At the HSE06 on r²SCAN geometries level, an O atom (bonded to 4 Zn; 3.30 Å from the defect) at an O vacancy (charge 0; the missing O was bonded to 1 Ga and 3 Zn; nearest metals Zn at 1.7 Å, Zn at 1.7 Å, Zn at 1.9 Å, Ga at 2.1 Å and Ga at 3.3 Å) in amorphous mixed oxide of indium, gallium and zinc in the atomic proportions 1:3:6 (remark: such values missed their lab check; a learned potential made the glass; the sign means little, as η is near 1) shows a quadrupole coupling C_Q of ¹⁷O of -2.39 MHz. At the r²SCAN + transition-state theory level, interstitial H in amorphous In-Al-Zn oxide (In:Al:Zn = 3:1:2) (154-atom sample no. 2) (remark: a learned potential made the glass; the activation energy is too high, to judge by measurements on In-Ga-Zn oxides) shows an activation energy of the defect's diffusivity (charge +1, 100 to 400 °C) of 1.27 eV and a log10 of the diffusivity's Arrhenius prefactor in cm²/s (charge +1, 100 to 400 °C) of -1.4. At the RPBE at r²SCAN's lattice level, Si_Al-C_Al in α-aluminium oxide [R-3c] (charge -1, C1 symmetry, local vibrational mode: the 3rd highest of 5) (remark: its lab check passed, but had no case like this) shows a harmonic wavenumber of 999 cm-1. According to hybrid DFT (HSE06), the H_i defect in zinc-blende ZnSe [F-43m] (total spin moment of 0 μB in the +1 charge state and 1 μB in the 0 charge state) (remark: a lower electronic state was found; one charge is never the lowest (negative U); such values missed their lab check) has a relaxation energy (charge +1, from the geometry of charge 0) of 2.79 eV. At the PBEsol on rescaled r²SCAN geometries level, (211) cleavage of cobalt monoaluminide [Pm-3m] (cleaved between atomic layers 1.15 Å apart, each surface terminated by both Co and Al) (remark: not checked against measurements) shows a relaxed work of separation (both faces together, in the 1×1 cell) of 5.65 J/m². At the rev-vdW-DF2 level, Al(CH3)2Cl adsorbed on Al-terminated Al3Ta(110) precovered with 3.6 N(CH3)2 per nm² (1.4 nm² cell) shows a shortest bond from adsorbate Al to surface Al of 2.67 Å, a shortest bond from adsorbate Al to surface Ta of 2.80 Å, a shortest bond from adsorbate C to surface Al of 2.24 Å, a shortest bond from adsorbate Cl to surface Al of 2.41 Å, a longest Al-C bond length within the adsorbate of 2.24 Å and a Al-Cl bond length within the adsorbate of 2.47 Å. At the rev-vdW-DF2 level, the reaction Sc(Me-amd)Cp2* → Sc(Me-amd)(Cp)* + (Cp)* on Al/Sc-terminated Al3Sc(111) precovered with 6.9 CH3 per nm² (2.03 nm² cell, Me-amd: N,N'-dimethylacetamidinate) (remark: this method missed its lab check on clean surfaces' barriers; only an estimate, as no saddle converged) shows an activation barrier from the adsorbed reactant of 1.87 eV and an energy of the transition state relative to the gas-phase reactant of 1.18 eV. At the HSE06 ΔSCF on r²SCAN geometries level, a Zn atom (neighbours O at 1.89, 1.97 and 2.06 Å; H at 1.60 Å; nearest metal Zn at 2.80 Å; 1.6 Å from the defect) at interstitial H (charge -1; as H on metal; nearest metals Zn at 1.6 Å, In at 2.0 Å, Zn at 2.4 Å, Zn at 2.7 Å and Zn at 3.1 Å) in amorphous In-Zn oxide (In:Zn = 1:1) (remark: not checked against measurements; a learned potential made the glass; usually not the lowest form at this charge; includes a lasting rearrangement of the glass; without the cell's charged background, about 0.2 eV higher per unit of positive charge) shows a core-level Zn 2p binding-energy shift (relative to its element's mean in the defect-free film) of -0.17 eV. At the hybrid DFT (HSE06) level, the Pt_C defect in carbon [Fd-3m] (most stable configuration of each charge state) (remark: the spin is unsure) shows a relaxation volume (charge 0) of 14.2 Å³, a slope of the formation energy with tensile biaxial strain in the (001) plane (charge 0, minimum over orientations) of -883 meV/%, a slope of the formation energy with tensile biaxial strain in the (001) plane (charge 0, maximum over orientations) of -656 meV/%, a slope of the formation energy with tensile strain under uniaxial stress along [110] (charge 0, minimum over orientations) of -614 meV/% and a slope of the formation energy with tensile strain under uniaxial stress along [110] (charge 0, maximum over orientations) of -260 meV/%. According to RPBE on r²SCAN geometries, vacancy-mediated gold diffusion in rhodium aluminide [Pm-3m] (substitutional on the Rh site, paired with V_Rh) (remark: not checked against measurements) has a solute-vacancy binding energy (positive if they attract) of 0.35 eV. At the HISS level, N on O's site in anatase TiO2 [I41/amd] (net spin 0 μB at charge +7 and 1 μB at charge +6) (remark: it has rearranged away from the named sites; the same atoms are lower as another defect; one charge is never the lowest (negative U); an unsure charge correction; such values missed their lab check) shows a vertical emission energy if radiative (electron capture at charge +7) of 0.36 eV and a vertical photoionization energy (electron release from charge +6) of 4.28 eV. At the r²SCAN on HSE06 geometries level, the Rh_Hf defect in hafnium zirconate [Pc] (polar orthorhombic phase, Hf and Zr in alternate (001) planes, charge -2, spin 1/2, about C1 symmetry, nucleus: Rh with 5 O at 2.08 to 2.26 Å, part of the defect and with the most spin) shows a net spin on the atom (in its Voronoi cell) of 0.825 electrons. According to DFT (PBEsol), the band of the antisymmetric Mo-C stretch of C bonded to Mo and O (3 modes per cell) at the reacting site after the step Mo(CO)6 → Mo(CO)5* + CO on β-Si3N4(0001) with 6.0 NH2 and 6.0 NH per nm² (1.5 nm² cell) (remark: such values missed their lab check in r2SCAN+rVV10; the product may have lower forms; less sure, as it couples to atoms that were held) has a harmonic wavenumber (intensity-weighted mean) of 408 cm-1. At the DFT (r2SCAN) level, an O atom (bonded to 2 In and 1 Zn; 3.24 Å from the defect) at two interstitial H from a split H2 (charge 0; as one H on metal and a hydroxyl; the metals nearest to either H are In at 1.7 Å, Zn at 2.4 Å, Zn at 2.4 Å, In at 2.8 Å and Zn at 3.4 Å) in low-density a-InGaZnO4 (ρ = 4.75 g/cm³) (remark: such values missed their lab check; a learned potential made the glass; the structure isn't a minimum in HSE06) shows a quadrupole coupling C_Q of ¹⁷O of 4.62 MHz and a field-gradient asymmetry η of 0.68. At the DFT (r2SCAN) level, Zn_Ga-Cd_Ga in wurtzite gallium(III) nitride (most stable configuration of each charge state) (remark: not checked against measurements) shows a transition level above valence band (0/-1) of 0.31 eV, a pressure coefficient of the transition level's height above the valence band (0/-1) of 3 meV/GPa and a pressure coefficient of the transition level's depth below the conduction band (0/-1) of 33 meV/GPa. At the PW6B95-D3(BJ)//ωB97X-D3(BJ) level, the gas-phase insertion Ti(CH3)2Cp2 + SiF2 → Ti(SiF2CH3)(CH3)Cp2 (remark: the same calculation in ωB97M-V missed its lab check on transition metals' reaction enthalpies) shows a reaction enthalpy at 298 K of -224.9 kJ/mol. At the r²SCAN ΔSCF on r²SCAN+rVV10 geometries level, an F atom (bonded to C; one of 6 alike) of intact adsorbed hexafluoroacetylacetone (enol) on Mo(110) with one threefold-site O atom per two top-layer Mo atoms (2×1 periodicity) (surface coverage 0.89 nm⁻²) (remark: not checked against measurements; at best metastable, as a reacted form is lower) shows a core-level F 1s binding-energy shift (relative to F bonded to C in gaseous Hhfac, a mean over 6 such atoms, after adding the adsorbate-free surface's work function) of -1.93 eV, an initial-state part of the F 1s shift (relative to F bonded to C in gaseous Hhfac, a mean over 6 such atoms, after adding the adsorbate-free surface's work function) of -0.06 eV and a final-state (screening) part of the F 1s shift (relative to F bonded to C in gaseous Hhfac, a mean over 6 such atoms, after adding the adsorbate-free surface's work function) of -1.87 eV. According to hybrid DFT (HSE06), Nb_Zr-Cl_O in monoclinic zirconium oxide (charge -1, spin 1/2, on the O site with 3 Zr at a mean 2.09 Å, about C1 symmetry, nucleus: Nb with 6 O at 2.12 to 2.34 Å and 1 Cl at 2.39 Å, part of the defect and with the most spin) (remark: not checked against measurements) has a quadrupole coupling eQVzz/h of ⁹³Nb of 39.3 MHz and a field-gradient asymmetry η of 0.66. According to a collision-limit estimate on ωB97M-V//PBE0-D3(BJ), the gas-phase reaction Cu(hfac)(NCMe) → Cu(hfac) + MeCN (NCMe: acetonitrile, hfac: hexafluoroacetylacetonato) (remark: not checked against measurements) has a log10 of an upper bound on the high-pressure rate constant in s⁻¹ (200 °C) of 3.1, a log10 of an upper bound on the high-pressure rate constant in s⁻¹ (300 °C) of 5.5 and a log10 of an upper bound on the high-pressure rate constant in s⁻¹ (400 °C) of 7.3. According to PBEsol ΔSCF on r²SCAN+rVV10 geometries, a Cl atom (in ClGa; bonded to Ga) of reacted GaCl3 (split into ClGa (on Rh) and 2 × Cl (on Rh)) on clean Rh(111) (surface coverage 1.01 nm⁻²) (remark: its lab check passed, but had no case like this; other products may be lower; a charge-transfer final state, so the main line may lie higher) has a core-level Cl 2p3/2 binding energy (from the Fermi level, calibrated to one measured line) of 198.33 eV. According to HSE06 on r²SCAN geometries, an O atom (bonded to 2 In and 1 Zn; 3.02 Å from the defect) at an O vacancy holding one H (charge +1; as H on metal; the missing O was bonded to 1 In and 2 Ga; nearest metals Ga at 1.9 Å, In at 2.1 Å, Ga at 2.4 Å, Zn at 2.8 Å and In at 3.6 Å) in amorphous mixed oxide of indium, gallium and zinc in the atomic proportions 1:2:1 (remark: such values missed their lab check; a learned potential made the glass) has a quadrupole coupling C_Q of ¹⁷O of 6.28 MHz. At the rev-vdW-DF2 level, the elementary step (CH3)2NNH2* → N(CH3)2* + NH2* over Ru(0001) in the presence of 9.8 preadsorbed NH species per nm² (surface cell area 1.02 nm²) (remark: this method missed its lab check on clean surfaces' barriers; the layer rearranges into a higher form than its reference, and a lower one may exist) shows an activation barrier from the adsorbed reactant of 0.71 eV. At the rev-vdW-DF2 on r²SCAN+rVV10 geometries level, the reaction Mg-O + NH3 → Mg-NH2 + H-O of one molecule with one Mg-O bond in amorphous CaMgSi2O6 (at one 2.19 Å bond picked as typical, with the attacked Mg bonded to 6 O, and the leaving O to 1 Si, 2 Mg and 1 Ca at angles of 93°, 113° and 138° to the bond) (remark: barely checked against measurements; a learned potential made the glass; other bonds change too; probably about 0.2 eV too low, to judge by coupled cluster on molecules; the search is unsure in glasses with a metal; includes the molecule's move from another atom, where it may react more easily) shows an activation barrier (from the molecule's lowest state beside the bond) of 1.82 eV. According to PBEsol on rescaled r²SCAN geometries, a suspended (101)-oriented film, 0.75 nm in thickness, of copper dialuminide [I4/mcm] (12 atomic layers thick, terminated on each side by Al 0.34 Å above the next Cu plane before relaxation, ordered top-side O adsorption at 4.3×10¹⁴ atoms/cm²) (remark: this method missed its lab check on elements' work functions) has a work function (mean of the top and bottom faces) of 4.49 eV. According to RPBE, Pt at the coincidence interface of Cu(111) with N-terminated WC-type TaN(0001) (one solute atom per 0.66 nm², matched at 4:3 surface cells, rotated by 30°, TaN strained by -0.6% and -0.6%) (remark: not checked against measurements; an idealized interface, with no sites tried inside the TaN) has a segregation energy from a substitutional site in bulk Cu (negative if bound) (most stable site) of -0.04 eV. According to r²SCAN+rVV10, a ferroelectric Pca2_1 Hf0.5Zr0.5O2(001) film sandwiched between W(110) electrodes under short-circuit conditions (8 cation planes thick, ordered alloy, bcc W strained to fit the film, single domain, polarization counted from cubic fluorite, with Ga in place of all the outermost cations and 1/2 O removed for each outermost cation at its top interface, polarized toward the top interface, at the interface that the polarization points toward) (remark: not checked against measurements; an interface reacted) has an areal density of contacts from the film's O to the electrode's W of 11.4 per nm², a shortest length of contacts from the film's O to the electrode's W of 2.00 Å, a mean length of contacts from the film's O to the electrode's W of 2.09 Å, an areal density of contacts from the film's Ga to the electrode's W of 21.5 per nm², a shortest length of contacts from the film's Ga to the electrode's W of 2.51 Å and a mean length of contacts from the film's Ga to the electrode's W of 2.89 Å. According to RPBE, diffusion of the interstitial B along the (011) twin boundary in C54 TiSi2 (cell setting with a < b < c) (remark: not checked against measurements) has a segregation energy from the same defect in bulk TiSi2 (negative if bound) of -0.09 eV. According to HISS, V_Ge-As_Ge in diamond-cubic germanium (total spin moment of 1 μB in the -2 charge state and 0 μB in the -3 charge state) (remark: this method missed its lab check) has a transition level above valence band (-2/-3) of 0.80 eV and a transition level below conduction band (-2/-3) of 0.26 eV. According to DFT (r2SCAN), an O atom (bonded to 4 In; 3.53 Å from the defect) at interstitial H (charge +1; as a hydroxyl; nearest metals Zn at 2.4 Å, In at 2.7 Å, In at 2.8 Å, In at 3.0 Å and In at 3.5 Å) in non-crystalline In-Zn oxide of metal composition In:Zn = 5:1 (remark: such values missed their lab check; a learned potential made the glass) has a quadrupole coupling C_Q of ¹⁷O of 3.37 MHz and a field-gradient asymmetry η of 0.41. At the binary-encounter-Bethe (BEB) theory on G0W0 levels//ωB97X-D3(BJ) level, gaseous LaCl2(NiPr2) (name: dichloro(diisopropylamido)lanthanum) (remark: not checked against measurements) shows a total electron-impact ionization cross section at 10 eV of 0.351 Å², a total electron-impact ionization cross section at 12 eV of 1.75 Å², a total electron-impact ionization cross section at 15 eV of 5.67 Å², a total electron-impact ionization cross section at 20 eV of 13.0 Å², a total electron-impact ionization cross section at 30 eV of 23.1 Å² and a total electron-impact ionization cross section at 50 eV of 31.2 Å². According to r²SCAN with semicore states, an O atom (bonded to 3 Ga at 1.87 to 1.91 Å) in non-crystalline In-Ga oxide of metal composition In:Ga = 1:2 (quenched sample no. 5, free of defects) (remark: such values missed their lab check; a learned potential made the glass) has a quadrupole coupling C_Q of ¹⁷O of 5.83 MHz. At the DFT (r2SCAN) level, Sn on Ta's site in amorphous Ni50Ta50 (mean over sites) (remark: not checked against measurements; a learned potential made the glass; only 2 sites gave a value; sites were chosen for an easy hop of the host's atom) shows a binding energy to a neighbouring Ta vacancy (positive if they attract) of 0.56 eV and a barrier to hop into a neighbouring Ta vacancy of 0.26 eV.